Crystal, Space group, Theory, Conduction-band effective mass [m0]
Ca2Zn3O5, R3m, mBJ, 0.46
Ni₄ZrTi₂Sb₄, I4̄2m, r2SCAN, 1.30